First-principles data

Task: estimate the r2SCAN+rVV10 result for a single W adatom on Cu(111) with Pb in a quarter of its top layer (remark: functionals disagree on its spin; the added element's arrangement is assumed).
Answer: dTS(ad–Cu), shortest, lowest-barrier hop 2.35 Å, hTS of the easiest hop (zero at the clean surface's outermost atom) 1.02 Å, Bader charge at the saddle point of the lowest-barrier hop 0.25 e and magnitude of the Hirshfeld atomic spin population N↑ − N↓ of the adatom at the easiest hop's saddle point 3.10 μ_B